Compound & System & Functional & Remark & E(adsorbed products) − E(separated reactants) [eV] \\
\hline
bare Cu(111) surface & reaction MoF6 → MoF5* + F*, 0.88 nm² cell & optB88-vdW//r2SCAN+rVV10 & not checked against measurements & 0.05 \\